Simulation summary

Ac$_{2}$SnI$_{2}$ [R$\bar{3}$m, rhombohedral]
functional: rev-vdW-DF2
D$_{calc}$: 6.31 g/cc
formation energy ΔE$_{cp}$ relative to the most competing phases: 3 meV/atom

Zr$_{2}$PtIn$_{8}$ [P4/mmm, tetragonal]
functional: r2SCAN meta-GGA
cell volume per atom: 22.3 Å³/atom